gaseous LuCl3⁺, doublet, cation of: lutetium trichloride by ωB97X-D3(BJ) => Hirshfeld charge on the Lu atom 1.08 e, least positive Hirshfeld charge on one Cl atom -0.16 e, most positive Hirshfeld charge on one Cl atom 0.04 e, Hirshfeld spin population on the Lu atom 0.01, lowest Hirshfeld spin population on one Cl atom 0.00, highest Hirshfeld spin population on one Cl atom 0.50